Relaxed structures from a DFT study of the etch step (*O)3Si(OSi(CH3)3) + HCl(g) → (*O)3SiCl + Si(CH3)3(OH)(g) (HCl replacing OSi(CH3)3) on amorphous SiO2 with 2.1 OSiMe3 and 2.1 OH per nm²

They can include metastable forms, forms that only their symmetry keeps from distorting, and reference structures, such as a clean host or a free molecule. Many lattices were held, and may come from another functional. Learned potentials proposed many of the starting structures, and made any amorphous part.

A slab (9 C, 1 Cl, 37 H, 60 O and 32 Si atoms), relaxed in r2SCAN+rVV10 with the first 34 atoms held:
139
Lattice="12.0481 0 0 -0.1842 12.0409 0 0 0 27.5" pbc="T T F"
H 6.495 8.504 6
H 1.397 2.37 6.221
H 5.891 4.253 6.189
H 11.44 11.547 6.235
O 0.269 11.591 6.618
O 0.771 2.226 6.933
O 8.161 3.645 7.092
H 10.633 4.226 7.212
Si 6.606 3.958 7.436
Si 6.571 8.685 7.449
Si 0.771 0.764 7.654
O 7.192 10.182 7.743
H 2.94 4.14 7.884
Si 9.444 3.98 8.027
O 5.941 2.668 8.148
O 7.549 7.546 8.092
O 5.076 8.57 8.086
O 2.237 0.405 8.21
O 6.488 5.182 8.481
O 9.145 0.083 8.704
O 11.695 0.874 8.784
O 9.067 5.368 8.81
O 3.884 10.753 8.875
O 9.703 2.679 8.951
Si 7.654 6.183 8.968
Si 7.948 10.878 9
Si 3.326 0.06 9.347
Si 10.2 1.178 9.301
Si 4.285 9.267 9.312
O 8.806 9.659 9.647
O 2.968 8.441 9.835
O 6.863 11.426 10.101
O 5.329 9.28 10.562
O 2.308 11.819 10.685
Si 3.014 4.293 9.329
O 3.004 5.89 9.451
O 4.47 1.165 9.661
Si 5.362 2.516 9.664
O 4.388 3.752 9.99
O 1.813 3.577 10.152
O 7.332 6.429 10.534
Si 2.846 7.016 10.569
O 6.54 2.615 10.787
O 10.346 1.097 10.907
Si 9.205 9.488 11.216
O 1.4 6.771 11.272
O 10.675 10.052 11.517
O 11.743 3.268 11.555
O 4.14 7.016 11.565
Si 1.313 3.306 11.673
O 9.024 7.974 11.71
Si 7.102 11.487 11.702
O 9.044 3.177 11.769
Si 10.458 2.366 11.925
Si 4.973 8.385 11.904
Si 7.609 2.44 11.993
Si 7.683 7.087 11.964
Si 2.025 0.28 12.148
O 7.94 0.86 12.078
O 8.176 10.362 12.107
O 1.97 1.913 12.226
O 0.352 11.791 12.434
O 6.42 7.988 12.489
O 1.727 4.568 12.637
Si 1.184 6.108 12.748
O 5.848 11.28 12.7
O 3.976 9.234 12.845
Si 11.386 10.62 12.854
O 7.995 6.047 13.145
O 2.81 11.623 13.253
O 10.717 1.856 13.425
O 11.742 6.096 13.393
O 0.138 9.334 13.431
O 7.089 2.804 13.485
O 1.965 7.206 13.677
Si 3.386 10.262 13.944
O 10.31 11.297 13.897
Si 1.154 8.46 14.349
Si 5.96 11.246 14.346
H 8.027 10.379 14.394
Si 10.281 0.772 14.537
Si 8.308 6.373 14.727
Si 7.312 1.895 14.831
O 9.77 7.101 14.81
O 2.269 9.51 14.849
O 7.176 10.286 14.843
O 6.208 0.719 14.87
O 8.738 1.124 14.904
H 4.583 4.33 14.882
Si 11.262 6.507 14.917
O 4.592 10.645 14.937
H 4.068 2.637 14.965
H 7.092 8.255 15.149
O 7.176 7.319 15.382
O 0.206 7.731 15.454
H 1.69 12.031 15.521
C 4.268 3.532 15.563
O 8.477 5.017 15.552
H 7.804 4.335 15.716
O 11.162 0.918 15.86
O 11.422 5.269 15.91
H 3.323 3.845 16.018
O 7.012 2.857 16.091
H 11.137 9.849 16.104
C 1.724 0.152 16.59
H 2.11 1.15 16.823
Si 5.551 3.215 16.873
Si 11.969 0.05 17.032
H 1.295 7.899 17.141
C 11.076 10.374 17.059
H 2.146 11.459 17.13
H 10.154 2.775 17.191
H 4.911 0.869 17.322
H 6.18 5.585 17.256
H 10.017 10.415 17.339
Si 11.264 4.972 17.545
H 1.239 3.564 17.571
H 9.01 4.018 17.712
H 11.588 9.762 17.808
C 5.103 1.756 17.931
C 10.02 3.633 17.854
C 5.888 4.735 17.88
H 1.65 5.248 17.934
H 9.716 6.846 17.977
Cl 2.179 8.163 18.044
C 0.914 4.458 18.114
H 11.38 7.363 18.292
H 4.986 5.026 18.429
C 10.682 6.529 18.387
H 4.197 1.965 18.51
H 5.902 1.52 18.64
H 6.682 4.562 18.613
C 11.689 0.804 18.705
H 0.021 1.825 18.779
H 10.109 3.279 18.886
H 10.631 0.812 18.979
H 0.93 4.227 19.183
H 0.172 0.197 19.446
H 10.538 6.346 19.457

A slab (6 C, 1 Cl, 27 H, 59 O and 31 Si atoms), relaxed in r2SCAN+rVV10 with the first 34 atoms held:
124
Lattice="12.0481 0 0 -0.1842 12.0409 0 0 0 27.5" pbc="T T F"
H 6.495 8.504 6
H 1.397 2.37 6.221
H 5.891 4.253 6.189
H 11.44 11.547 6.235
O 0.269 11.591 6.618
O 0.771 2.226 6.933
O 8.161 3.645 7.092
H 10.633 4.226 7.212
Si 6.606 3.958 7.436
Si 6.571 8.685 7.449
Si 0.771 0.764 7.654
O 7.192 10.182 7.743
H 2.94 4.14 7.884
Si 9.444 3.98 8.027
O 5.941 2.668 8.148
O 7.549 7.546 8.092
O 5.076 8.57 8.086
O 2.237 0.405 8.21
O 6.488 5.182 8.481
O 9.145 0.083 8.704
O 11.695 0.874 8.784
O 9.067 5.368 8.81
O 3.884 10.753 8.875
O 9.703 2.679 8.951
Si 7.654 6.183 8.968
Si 7.948 10.878 9
Si 3.326 0.06 9.347
Si 10.2 1.178 9.301
Si 4.285 9.267 9.312
O 8.806 9.659 9.647
O 2.968 8.441 9.835
O 6.863 11.426 10.101
O 5.329 9.28 10.562
O 2.308 11.819 10.685
Si 3.014 4.296 9.329
O 3.015 5.893 9.451
O 4.472 1.163 9.66
Si 5.363 2.516 9.669
O 4.384 3.749 9.99
O 1.806 3.598 10.157
O 7.325 6.434 10.533
Si 2.856 7.018 10.569
O 6.523 2.615 10.815
O 10.332 1.089 10.904
Si 9.204 9.476 11.213
O 1.412 6.786 11.274
O 11.729 3.266 11.543
O 10.684 10.019 11.487
O 4.143 7.021 11.571
Si 1.298 3.314 11.673
O 9.012 7.966 11.725
Si 7.102 11.479 11.701
O 9.032 3.175 11.762
Si 10.446 2.362 11.913
Si 4.966 8.395 11.91
Si 7.604 2.435 12.013
Si 7.668 7.08 11.97
Si 2.012 0.289 12.141
O 7.93 0.853 12.085
O 8.183 10.361 12.105
O 1.966 1.924 12.22
O 0.326 11.817 12.377
O 6.412 7.991 12.5
O 1.687 4.577 12.648
Si 1.171 6.127 12.742
O 5.846 11.258 12.695
O 3.956 9.24 12.847
Si 11.411 10.607 12.806
O 7.965 6.019 13.138
O 11.696 6.165 13.319
O 0.224 9.352 13.35
O 2.767 11.621 13.266
O 10.7 1.838 13.404
O 7.134 2.78 13.53
O 1.944 7.188 13.716
Si 3.359 10.266 13.949
O 10.33 11.25 13.857
Si 5.953 11.219 14.341
Si 1.147 8.473 14.357
H 7.995 10.308 14.375
Si 10.315 0.719 14.497
Si 8.258 6.289 14.734
O 9.715 7.031 14.834
O 7.149 10.235 14.838
O 6.227 0.689 14.868
O 8.772 1.026 14.907
Si 7.362 1.831 14.85
Si 11.241 6.56 14.851
O 2.267 9.507 14.884
O 4.571 10.652 14.934
H 7.026 8.15 15.155
H 4.219 3.482 15.405
O 7.12 7.219 15.4
O 0.11 7.8 15.407
O 8.467 4.931 15.539
H 7.826 4.226 15.727
O 11.282 0.854 15.753
H 5.046 4.989 15.842
Cl 11.611 4.958 16.039
O 7.134 2.746 16.152
C 4.613 4.067 16.244
H 3.764 4.35 16.874
H 4.682 0.931 17.078
Si 5.869 3.101 17.213
Si 11.398 0.778 17.406
H 1.814 0.912 17.357
H 11.879 10.435 17.423
H 1.098 2.523 17.505
H 10.127 10.601 17.578
H 10.003 2.798 17.733
C 1.014 1.484 17.837
H 9.037 1.33 17.893
C 5.169 1.51 17.866
C 11.086 11.028 17.891
C 10.007 1.778 18.13
H 7.118 5.017 18.136
H 5.946 0.883 18.314
H 4.423 1.719 18.639
C 6.653 4.118 18.55
H 1.189 1.461 18.917
H 11.168 10.895 18.973
H 7.428 3.549 19.072
H 10.089 1.841 19.22
H 5.91 4.434 19.288

A slab (6 C, 1 Cl, 27 H, 59 O and 31 Si atoms), relaxed in r2SCAN+rVV10 with the first 34 atoms held:
124
Lattice="12.0481 0 0 -0.1842 12.0409 0 0 0 27.5" pbc="T T F"
H 6.495 8.504 6
H 1.397 2.37 6.221
H 5.891 4.253 6.189
H 11.44 11.547 6.235
O 0.269 11.591 6.618
O 0.771 2.226 6.933
O 8.161 3.645 7.092
H 10.633 4.226 7.212
Si 6.606 3.958 7.436
Si 6.571 8.685 7.449
Si 0.771 0.764 7.654
O 7.192 10.182 7.743
H 2.94 4.14 7.884
Si 9.444 3.98 8.027
O 5.941 2.668 8.148
O 7.549 7.546 8.092
O 5.076 8.57 8.086
O 2.237 0.405 8.21
O 6.488 5.182 8.481
O 9.145 0.083 8.704
O 11.695 0.874 8.784
O 9.067 5.368 8.81
O 3.884 10.753 8.875
O 9.703 2.679 8.951
Si 7.654 6.183 8.968
Si 7.948 10.878 9
Si 3.326 0.06 9.347
Si 10.2 1.178 9.301
Si 4.285 9.267 9.312
O 8.806 9.659 9.647
O 2.968 8.441 9.835
O 6.863 11.426 10.101
O 5.329 9.28 10.562
O 2.308 11.819 10.685
Si 3.018 4.296 9.329
O 3.023 5.893 9.448
O 4.472 1.162 9.659
Si 5.363 2.513 9.666
O 4.386 3.747 9.992
O 1.809 3.598 10.156
O 7.325 6.434 10.533
Si 2.858 7.016 10.565
O 6.529 2.608 10.804
O 10.335 1.093 10.905
Si 9.203 9.475 11.213
O 1.41 6.782 11.261
O 11.731 3.27 11.54
O 10.68 10.025 11.494
O 4.142 7.02 11.571
Si 1.299 3.316 11.672
O 9.014 7.965 11.722
Si 7.102 11.478 11.702
O 9.031 3.176 11.758
Si 10.447 2.369 11.912
Si 4.967 8.394 11.91
Si 7.604 2.433 12.005
Si 7.671 7.079 11.97
Si 2.009 0.289 12.142
O 7.934 0.851 12.087
O 8.177 10.355 12.104
O 1.965 1.924 12.22
O 0.324 11.819 12.384
O 6.413 7.988 12.5
O 1.689 4.58 12.645
Si 1.169 6.128 12.732
O 5.845 11.258 12.695
O 3.958 9.239 12.847
Si 11.393 10.623 12.817
O 7.972 6.018 13.136
O 11.695 6.165 13.309
O 2.765 11.62 13.266
O 10.7 1.858 13.408
O 0.193 9.368 13.386
O 7.114 2.786 13.512
O 1.938 7.201 13.698
Si 3.361 10.265 13.949
O 10.301 11.277 13.851
Si 5.954 11.22 14.341
Si 1.139 8.474 14.358
H 8 10.311 14.381
Si 10.301 0.747 14.503
Si 8.269 6.267 14.733
Si 7.34 1.856 14.845
Si 11.248 6.54 14.849
O 9.723 7.013 14.839
O 7.152 10.239 14.84
O 6.227 0.69 14.864
O 8.764 1.082 14.924
H 4.143 2.739 14.931
O 2.266 9.504 14.88
O 4.573 10.651 14.933
H 4.667 4.43 14.981
H 7.03 8.119 15.175
O 7.127 7.186 15.412
O 0.119 7.778 15.412
O 8.48 4.895 15.511
C 4.333 3.588 15.596
O 11.267 0.87 15.763
H 7.817 4.233 15.772
H 3.377 3.871 16.047
Cl 11.626 4.926 16.014
O 7.04 2.784 16.131
H 10.861 9.879 16.496
H 1.518 11.332 16.75
Si 5.582 3.166 16.908
H 9.375 10.661 17.051
Si 11.491 0.165 17.254
H 4.778 0.851 17.264
H 1.772 0.96 17.331
C 10.447 10.554 17.252
H 6.26 5.503 17.385
C 1.094 12.035 17.474
C 5.059 1.691 17.906
C 5.982 4.626 17.978
H 10.548 10.054 18.22
H 9.678 1.458 18.321
C 10.746 1.313 18.512
H 4.193 1.939 18.528
H 11.225 2.296 18.474
H 1.351 11.672 18.474
H 5.86 1.357 18.572
H 5.115 4.901 18.586
H 6.809 4.402 18.658
H 10.856 0.925 19.529

A slab (6 C, 1 Cl, 27 H, 59 O and 31 Si atoms), relaxed in r2SCAN+rVV10 with the first 34 atoms held:
124
Lattice="12.0481 0 0 -0.1842 12.0409 0 0 0 27.5" pbc="T T F"
H 6.495 8.504 6
H 1.397 2.37 6.221
H 5.891 4.253 6.189
H 11.44 11.547 6.235
O 0.269 11.591 6.618
O 0.771 2.226 6.933
O 8.161 3.645 7.092
H 10.633 4.226 7.212
Si 6.606 3.958 7.436
Si 6.571 8.685 7.449
Si 0.771 0.764 7.654
O 7.192 10.182 7.743
H 2.94 4.14 7.884
Si 9.444 3.98 8.027
O 5.941 2.668 8.148
O 7.549 7.546 8.092
O 5.076 8.57 8.086
O 2.237 0.405 8.21
O 6.488 5.182 8.481
O 9.145 0.083 8.704
O 11.695 0.874 8.784
O 9.067 5.368 8.81
O 3.884 10.753 8.875
O 9.703 2.679 8.951
Si 7.654 6.183 8.968
Si 7.948 10.878 9
Si 3.326 0.06 9.347
Si 10.2 1.178 9.301
Si 4.285 9.267 9.312
O 8.806 9.659 9.647
O 2.968 8.441 9.835
O 6.863 11.426 10.101
O 5.329 9.28 10.562
O 2.308 11.819 10.685
Si 3.016 4.295 9.329
O 3.017 5.893 9.45
O 4.472 1.163 9.66
Si 5.363 2.514 9.667
O 4.386 3.748 9.991
O 1.808 3.596 10.157
O 7.326 6.434 10.533
Si 2.856 7.017 10.567
O 6.53 2.61 10.805
O 10.335 1.093 10.905
Si 9.204 9.475 11.213
O 1.411 6.785 11.268
O 11.731 3.269 11.544
O 10.682 10.024 11.489
O 4.143 7.02 11.57
Si 1.3 3.315 11.673
O 9.015 7.965 11.723
Si 7.102 11.477 11.702
O 9.032 3.174 11.767
Si 10.448 2.365 11.915
Si 4.967 8.393 11.909
Si 7.603 2.431 12.008
Si 7.671 7.08 11.97
Si 2.012 0.289 12.142
O 7.935 0.85 12.085
O 8.18 10.355 12.104
O 1.967 1.924 12.221
O 0.327 11.817 12.384
O 6.413 7.989 12.5
O 1.69 4.58 12.646
Si 1.169 6.128 12.737
O 5.847 11.257 12.696
O 3.957 9.238 12.846
Si 11.399 10.617 12.811
O 7.971 6.019 13.137
O 11.696 6.166 13.316
O 2.77 11.622 13.266
O 10.708 1.849 13.41
O 0.202 9.361 13.371
O 7.11 2.778 13.516
O 1.939 7.196 13.708
O 10.306 11.266 13.849
Si 3.362 10.265 13.948
Si 5.957 11.212 14.343
Si 1.14 8.475 14.357
H 7.998 10.298 14.372
Si 10.306 0.736 14.501
Si 8.266 6.273 14.735
Si 7.344 1.847 14.847
O 9.719 7.02 14.839
O 7.153 10.228 14.837
O 6.233 0.681 14.872
O 8.769 1.071 14.919
Si 11.245 6.548 14.853
O 2.264 9.508 14.88
O 4.574 10.646 14.934
H 4.119 2.746 14.991
H 4.679 4.426 15.034
H 7.038 8.13 15.184
O 7.125 7.193 15.411
O 0.112 7.792 15.411
O 8.478 4.901 15.514
C 4.341 3.589 15.653
O 11.271 0.852 15.764
H 7.821 4.233 15.768
Cl 11.622 4.942 16.029
O 7.055 2.774 16.136
H 3.4 3.891 16.126
H 10.729 9.908 16.646
Si 5.609 3.144 16.939
H 1.425 11.274 16.878
H 9.252 10.779 17.086
Si 11.423 0.212 17.292
H 4.814 0.823 17.273
C 10.309 10.64 17.343
H 1.736 0.909 17.429
H 6.326 5.463 17.435
C 1.01 12.01 17.575
C 5.099 1.654 17.923
C 6.023 4.59 18.021
H 9.639 1.63 18.235
H 10.345 10.195 18.343
H 11.214 2.408 18.408
C 10.693 1.448 18.472
H 5.909 1.314 18.576
H 4.239 1.892 18.558
H 5.153 4.879 18.62
H 1.218 11.658 18.59
H 6.837 4.348 18.711
H 10.75 1.102 19.508

A slab (6 C, 1 Cl, 27 H, 59 O and 31 Si atoms), relaxed in r2SCAN+rVV10 with the first 34 atoms held:
124
Lattice="12.0481 0 0 -0.1842 12.0409 0 0 0 27.5" pbc="T T F"
H 6.495 8.504 6
H 1.397 2.37 6.221
H 5.891 4.253 6.189
H 11.44 11.547 6.236
O 0.269 11.59 6.618
O 0.771 2.226 6.933
O 8.161 3.645 7.092
H 10.634 4.226 7.212
Si 6.606 3.958 7.436
Si 6.571 8.685 7.449
Si 0.771 0.764 7.654
O 7.192 10.182 7.744
H 2.94 4.14 7.884
Si 9.444 3.98 8.027
O 5.941 2.668 8.148
O 7.549 7.546 8.092
O 5.076 8.57 8.086
O 2.237 0.405 8.21
O 6.488 5.182 8.481
O 9.145 0.083 8.704
O 11.695 0.874 8.784
O 9.067 5.368 8.81
O 3.884 10.753 8.875
O 9.703 2.679 8.951
Si 7.654 6.183 8.968
Si 7.948 10.878 9
Si 3.326 0.06 9.346
Si 10.2 1.178 9.301
Si 4.285 9.267 9.312
O 8.806 9.659 9.647
O 2.968 8.441 9.835
O 6.863 11.426 10.101
O 5.329 9.28 10.562
O 2.308 11.819 10.685
Si 3.017 4.296 9.329
O 3.02 5.893 9.449
O 4.472 1.162 9.659
Si 5.363 2.514 9.668
O 4.386 3.748 9.991
O 1.809 3.599 10.157
O 7.325 6.435 10.532
Si 2.857 7.017 10.567
O 6.525 2.608 10.811
O 10.334 1.092 10.904
Si 9.203 9.475 11.213
O 1.412 6.784 11.266
O 11.73 3.27 11.538
O 10.68 10.026 11.492
O 4.143 7.02 11.571
Si 1.298 3.316 11.673
O 9.015 7.964 11.723
Si 7.102 11.476 11.702
O 9.029 3.174 11.761
Si 10.446 2.368 11.91
Si 4.967 8.393 11.91
Si 7.603 2.43 12.011
Si 7.671 7.079 11.97
Si 2.01 0.29 12.141
O 7.935 0.849 12.088
O 8.178 10.353 12.105
O 1.965 1.925 12.22
O 0.324 11.82 12.381
O 6.413 7.987 12.501
O 1.686 4.58 12.647
Si 1.167 6.129 12.736
O 5.846 11.256 12.696
O 3.957 9.237 12.848
Si 11.4 10.62 12.813
O 7.97 6.016 13.134
O 11.692 6.169 13.31
O 2.766 11.62 13.264
O 10.703 1.853 13.404
O 0.205 9.364 13.37
O 7.119 2.776 13.522
O 1.937 7.195 13.708
Si 3.359 10.264 13.948
O 10.314 11.27 13.857
Si 5.957 11.208 14.342
Si 1.139 8.475 14.358
H 7.995 10.285 14.382
Si 10.314 0.742 14.502
Si 8.265 6.257 14.734
Si 11.244 6.547 14.849
O 9.715 7.009 14.842
O 7.145 10.215 14.837
O 6.243 0.675 14.873
O 8.779 1.07 14.929
Si 7.353 1.843 14.852
O 2.263 9.507 14.882
O 4.571 10.65 14.933
H 4.549 4.206 15.083
H 4.049 2.509 15.168
H 7.011 8.097 15.175
O 7.119 7.167 15.417
O 0.108 7.791 15.408
O 8.482 4.881 15.504
O 11.294 0.875 15.75
C 4.276 3.396 15.767
H 7.816 4.228 15.779
Cl 11.633 4.936 16.016
O 7.057 2.763 16.144
H 3.352 3.695 16.275
H 11.088 9.989 16.771
Si 5.629 3.069 17.001
H 1.615 11.725 16.981
H 9.528 10.683 17.227
Si 11.493 0.362 17.318
H 5.039 0.705 17.422
H 6.206 5.445 17.396
H 1.683 1.385 17.452
C 10.599 10.688 17.457
C 1.275 0.387 17.637
C 5.259 1.578 18.043
C 6.005 4.57 18.022
H 9.52 1.589 18.147
H 10.977 2.574 18.29
C 10.583 1.561 18.408
H 10.716 10.288 18.469
H 1.51 0.114 18.67
H 6.101 1.329 18.697
H 4.387 1.758 18.679
H 6.879 4.406 18.659
H 5.159 4.815 18.671
H 10.663 1.288 19.465

A slab (6 C, 1 Cl, 27 H, 59 O and 31 Si atoms), relaxed in r2SCAN+rVV10 with the first 34 atoms held:
124
Lattice="12.0481 0 0 -0.1842 12.0409 0 0 0 27.5" pbc="T T F"
H 6.495 8.504 6
H 1.397 2.37 6.221
H 5.891 4.253 6.189
H 11.44 11.547 6.235
O 0.269 11.591 6.618
O 0.771 2.226 6.933
O 8.161 3.645 7.092
H 10.633 4.226 7.212
Si 6.606 3.958 7.436
Si 6.571 8.685 7.449
Si 0.771 0.764 7.654
O 7.192 10.182 7.743
H 2.94 4.14 7.884
Si 9.444 3.98 8.027
O 5.941 2.668 8.148
O 7.549 7.546 8.092
O 5.076 8.57 8.086
O 2.237 0.405 8.21
O 6.488 5.182 8.481
O 9.145 0.083 8.704
O 11.695 0.874 8.784
O 9.067 5.368 8.81
O 3.884 10.753 8.875
O 9.703 2.679 8.951
Si 7.654 6.183 8.968
Si 7.948 10.878 9
Si 3.326 0.06 9.347
Si 10.2 1.178 9.301
Si 4.285 9.267 9.312
O 8.806 9.659 9.647
O 2.968 8.441 9.835
O 6.863 11.426 10.101
O 5.329 9.28 10.562
O 2.308 11.819 10.685
Si 3.01 4.296 9.329
O 3.009 5.893 9.451
O 4.473 1.164 9.663
Si 5.364 2.519 9.67
O 4.38 3.749 9.99
O 1.802 3.6 10.16
O 7.327 6.431 10.534
Si 2.855 7.017 10.57
O 6.527 2.635 10.812
O 10.335 1.085 10.905
Si 9.204 9.478 11.214
O 1.414 6.784 11.28
O 10.688 10.015 11.481
O 11.731 3.252 11.561
O 4.144 7.018 11.568
Si 1.299 3.31 11.677
O 9.011 7.968 11.723
Si 7.104 11.483 11.702
O 9.045 3.17 11.787
Si 10.452 2.344 11.931
Si 4.966 8.393 11.906
Si 7.605 2.443 12.012
Si 7.666 7.084 11.97
Si 2.015 0.288 12.14
O 7.929 0.863 12.062
O 8.19 10.37 12.105
O 1.974 1.922 12.219
O 0.331 11.815 12.375
O 6.414 8.001 12.491
O 1.679 4.572 12.656
Si 1.167 6.121 12.746
O 5.852 11.277 12.707
O 3.956 9.24 12.839
Si 11.431 10.59 12.795
O 7.949 6.034 13.152
O 11.689 6.172 13.317
O 0.264 9.336 13.311
O 2.767 11.618 13.266
O 10.721 1.808 13.423
O 7.131 2.779 13.531
O 1.95 7.167 13.728
Si 3.365 10.261 13.945
O 10.37 11.213 13.875
Si 1.159 8.463 14.348
Si 5.946 11.241 14.354
Si 10.309 0.678 14.503
H 8.021 10.404 14.485
Si 8.218 6.37 14.742
O 8.739 0.934 14.814
Si 7.373 1.816 14.833
Si 11.215 6.591 14.837
O 9.696 7.076 14.816
O 6.201 0.71 14.898
O 2.277 9.495 14.879
O 7.142 10.262 14.861
O 4.57 10.651 14.933
H 2.162 1.318 15.136
H 7.056 8.295 15.113
H 1.274 2.839 15.305
O 7.108 7.359 15.358
O 0.1 7.819 15.393
O 8.368 5.044 15.61
H 7.732 4.322 15.732
O 11.136 0.816 15.851
C 1.689 1.991 15.857
Cl 11.543 4.998 16.05
O 7.252 2.735 16.146
H 2.481 2.375 16.507
H 1.251 10.905 16.638
Si 0.385 1.103 16.843
C 0.829 11.505 17.448
H 4.819 1.427 17.504
H 7.315 11.989 17.594
H 9.008 0.845 17.803
Si 7.074 2.386 17.784
H 11.228 2.976 17.943
H 4.731 3.161 17.854
H 0.03 10.922 17.917
C 7.962 0.789 18.121
C 5.251 2.232 18.106
H 1.619 11.645 18.193
C 11.806 2.11 18.276
H 8.881 3.944 18.398
H 7.317 4.753 18.452
C 7.833 3.817 18.684
H 11.162 1.506 18.923
H 0.587 2.479 18.887
H 7.946 0.556 19.19
H 5.05 2.011 19.159
H 7.792 3.666 19.767
